formula  space group  method  result
C6H4O2NI  P2_1, no. 4  r2SCAN+rVV10  nearest-neighbour C–H distance 1.08 Å; nearest-neighbour O–N distance 1.22 Å; C–C nearest-neighbor distance 1.38 Å; nearest-neighbour C–I distance 2.10 Å
scandium niobium manganese boride Sc2NbMn5B2  P4/mbm, no. 127  r²SCAN  nearest-neighbour Mn–B distance 2.18 Å; nearest-neighbour Nb–Mn distance 2.66 Å; nearest-neighbour Sc–B distance 2.69 Å
Pd-Pt-Al compound Pd5Pt4Al4  I4/m, no. 87  r²SCAN  nearest-neighbour Pd–Al distance 2.53 Å; nearest-neighbour Pt–Al distance 2.54 Å
Ba2Mn2S5  C2/m  r²SCAN  nearest-neighbour Mn–S distance 2.28 Å; nearest-neighbour Ba–S distance 3.26 Å
Ca-Rh-Zn compound Ca3Rh2Zn3  Pnma, no. 62  r²SCAN  nearest-neighbour Rh–Zn distance 2.50 Å; nearest-neighbour Ca–Zn distance 2.94 Å; nearest-neighbour Ca–Rh distance 2.97 Å
Zr-Ru-Rh compound Zr3Ru2Rh  P4/mmm, no. 123  r²SCAN  nearest-neighbour Zr–Ru distance 2.81 Å; nearest-neighbour Zr–Rh distance 2.83 Å
SbH3C2O4F6  Cc, no. 9  r2SCAN+rVV10  nearest-neighbour H–O distance 0.99 Å; nearest-neighbour C–O distance 1.20 Å; nearest-neighbour H–F distance 1.61 Å; nearest-neighbour Sb–F distance 1.87 Å
PbFCl-type FISr  -  r2SCAN+rVV10  nearest-neighbour Sr–F distance 2.50 Å; nearest-neighbour Sr–I distance 3.40 Å
BiCY3  Pm-3m, no. 221  r²SCAN  nearest-neighbour Y–C distance 2.46 Å; nearest-neighbour Y–Bi distance 3.48 Å
tin antimonide Sn3Sb4  R-3m, no. 166  r2SCAN+rVV10  Sb–Sb nearest-neighbor distance 2.97 Å; nearest-neighbour Sn–Sb distance 2.98 Å
Cu2HfTe2Se  C2/m  r²SCAN  nearest-neighbour Cu–Se distance 2.45 Å; nearest-neighbour Hf–Se distance 2.52 Å; nearest-neighbour Cu–Te distance 2.58 Å
CaGeSe2  P4/mmm, no. 123  r²SCAN  nearest-neighbour Ca–Se distance 2.90 Å; nearest-neighbour Ge–Se distance 2.90 Å
Sr2Np2O7  P21/m  r²SCAN  nearest-neighbour Np–O distance 1.94 Å; nearest-neighbour Sr–O distance 2.49 Å
C4H12ORe  C2/c  r2SCAN+rVV10  nearest-neighbour H–C distance 1.09 Å; nearest-neighbour Re–O distance 1.69 Å
GdI6Sb  C2, no. 5  r2SCAN+rVV10  nearest-neighbour Sb–I distance 3.02 Å; nearest-neighbour Gd–I distance 3.05 Å
C10H18Al2N2O12  C2, no. 5  r2SCAN+rVV10  nearest-neighbour H–O distance 0.97 Å; nearest-neighbour H–C distance 1.09 Å; nearest-neighbour C–O distance 1.24 Å; nearest-neighbour N–C distance 1.48 Å; nearest-neighbour Al–O distance 1.84 Å
Fe-Co compound FeCo7  P4/mmm, no. 123  r²SCAN  Co–Co nearest-neighbor distance 2.42 Å; nearest-neighbour Fe–Co distance 2.44 Å
cesium mercury niobium bromide Cs2HgNbBr6  R-3m, no. 166  r2SCAN+rVV10  nearest-neighbour Nb–Br distance 2.58 Å; nearest-neighbour Hg–Br distance 3.57 Å; nearest-neighbour Cs–Br distance 3.74 Å
barium rhodium palladium arsenide Ba2RhPd3As4  P-4m2, no. 115  r²SCAN  nearest-neighbour Pd–As distance 2.55 Å; nearest-neighbour Rh–As distance 2.56 Å; nearest-neighbour Ba–As distance 3.37 Å
Y-Pt-Cu-In compound Y3Pt2CuIn3  P-62m, no. 189  r²SCAN  nearest-neighbour Cu–In distance 2.69 Å; nearest-neighbour Pt–In distance 2.92 Å; nearest-neighbour Y–Pt distance 2.98 Å
PSe4Y5  I4/mmm, no. 139  r²SCAN  nearest-neighbour Y–P distance 2.71 Å; nearest-neighbour Y–Se distance 2.87 Å
C20H14N2  P2_1, no. 4  r2SCAN+rVV10  nearest-neighbour C–H distance 1.08 Å; nearest-neighbour C–N distance 1.33 Å; C–C nearest-neighbor distance 1.37 Å
Mg-Hf-Bi compound Mg14HfBi  P-6m2, no. 187  r²SCAN  nearest-neighbour Mg–Hf distance 3.10 Å; Mg–Mg nearest-neighbor distance 3.12 Å; nearest-neighbour Mg–Bi distance 3.19 Å
VCuZn3  C2/m  r²SCAN  V–V nearest-neighbor distance 2.45 Å; nearest-neighbour Cu–Zn distance 2.53 Å; Zn–Zn nearest-neighbor distance 2.60 Å